Computed values

SnGeSe2 (space group No. 11) by rMS-RPBEl (remark: doubtful: it includes the strain energy of another functional's geometry) → energy relative to the P21/c ordering 8.020 meV atom⁻¹
MgCaO4 (space group No. 2), P-1-type order, 58% pairs of dissimilar atoms by N12-SX (remark: doubtful: it includes the strain energy of another functional's geometry) → energy relative to the P21/c ordering 13.17 meV atom⁻¹
FePdSe4 (space group P-1) by HSE06 (remark: doubtful: it includes the strain energy of another functional's geometry) → energy relative to the P21/c ordering -9.221 meV atom⁻¹